Computed values

crystal; symmetry; case; theory; remark; result
additional F atom in a-Ta4N5; -; in one cell, at the highest saddle of the easiest endless path, with nearby atoms Ta 2.01, Ta 2.09, N 2.18, Ta 2.31 Å away; r²SCAN; a learned potential made the glass; "F Bader charge -0.79 e; approximate volume change per added F atom 11.3 Å3; largest displacement magnitude among host atoms (on N) 0.53 Å"
ZrO2; Pca21; Se on O's site, on the 4a site with 3 Zr + 1 O neighbours at a mean 2.23 Å; r2SCAN with HSE06 band edges; such peaks were too low in GaN; Eem (radiative e⁻ capture, initial charge +2) 0.95 eV
interstitial hydrogen near the interface between amorphous HfO2 and the underlying amorphous SiO2; -; site in a-SiO2 at 0.8 Å from interface no. 1, bound to 1 O in the +1 state and to 1 Hf in the -1 state; r²SCAN; "one site in one model; shallow levels aren't counted; includes a wider rearrangement of the stack"; "stable charge state at the VBM of amorphous HfO2 1 e; stable charge q with the Fermi energy at the amorphous HfO2 conduction-band edge -1 e"
amorphous In-Ga-Zn oxide (In:Ga:Zn = 3:1:1); -; "O atom (bonded to 2 In and 2 Zn; 2.83 Å from the defect) at interstitial H (charge -1; as H on metal; nearest metals In at 1.8 Å, Ga at 1.9 Å, In at 2.8 Å, In at 3.0 Å and In at 3.2 Å)"; r²SCAN; "such values missed their lab check; a learned potential made the glass; usually not the lowest form at this charge"; "nuclear quadrupole coupling constant C_Q of ¹⁷O 3.23 MHz; EFG asymmetry parameter η 0.68"